{"formula": "corundum (Al2O3)", "case": "N_i, charge +2, spin 1/2, about C1 symmetry, nucleus: Al with 6 O at 1.84 to 2.03 Å, 2.6 Å from the atom with the most spin", "xc": "DFT-HSE06", "remark": "a lower, rearranged state exists; the isotropic part lacks core polarization", "isotropic ²⁷Al hyperfine coupling a [MHz]": 17.8, "axial ²⁷Al hyperfine coupling b (A∥ = a + 2b) [MHz]": 1.77}
{"formula": "2H-AlN", "case": "Ge_Al, charge 0, spin 1/2, about Cs symmetry, nucleus: Al with 4 N at 1.89 to 1.90 Å, 5.22 Å from the atom with the most spin, mean of 2 alike", "xc": "DFT-HSE06", "remark": "this charge is never the stable one; the isotropic part lacks core polarization", "isotropic ²⁷Al hyperfine coupling a [MHz]": 10.7, "axial ²⁷Al hyperfine coupling b (A∥ = a + 2b) [MHz]": 0.40}